First-principles data

formula; symmetry; case; theory; remark; result
K2GeBr4; C2/m; -; PET-MAD-S 1.6 (machine-learned potential); -; "shear modulus (VRH average) 10.44 GPa; Hill Young's modulus EH 26.12 GPa; Poisson's ratio from the Hill-averaged bulk and shear moduli 0.251; longitudinal wave speed cL in a polycrystal 2.994 km/s; aggregate shear-wave velocity VS 1.727 km/s; elastic Debye temperature θD 180.0 K"
ordered NbNiSi0.75Ge0.25; I4mm; -; DFT (r2SCAN); -; V/N 13.7 Å^3/atom
Na2LiLu3S6; C2/m; -; WC; doubtful: it includes the strain energy of another functional's geometry; mixing enthalpy with respect to R-3m LiLuS2 and R-3m NaLuS2 9.795 meV per atom
ordered In0.4Al0.6As0.6P0.4; Imm2; -; DFT-PBEsol; -; formation energy per atom -0.35 eV per atom
Sc2SnTe; R3m; -; PET-MAD-S 1.6 (machine-learned potential); -; "shear modulus (VRH average) 21.76 GPa; Hill Young's modulus EH 57.90 GPa; single-crystal elastic constant C11 71.68 GPa; single-crystal elastic constant C12 39.62 GPa; single-crystal elastic constant C13 49.64 GPa; single-crystal elastic constant C33 107.2 GPa"
AgAlTe2; I-42d; -; DFT-PBEsol; -; formation energy per atom -0.30 eV per atom
AuInI4; I-4; -; MACE-MPA-0 (machine-learned potential); -; V/N 46.7 Å^3/atom
YPd4Ag; F-43m; -; WC; -; formation energy per atom -0.54 eV per atom
BaNiO3; P6_3mc; +2.4% uniaxial strain along [1-100]; PBEsol+SOC; -; calculated Eg (direct) 1.147 eV
AlRhF6; R-3; -; MS2; -; calculated band gap 2.83 eV
hexagonal MnCoGe; P63/mmc; +1.5% uniaxial strain along [11-20]; DFT-PBEsol; -; softest optical mode frequency at q = 0 (negative if unstable) 99.41 cm⁻¹
Ga2At3; I4_1/amd; -0.75% biaxial strain in the (110) plane; TPSS; doubtful; density of states within about 0.2 eV of the Fermi energy 0.149 states/eV per atom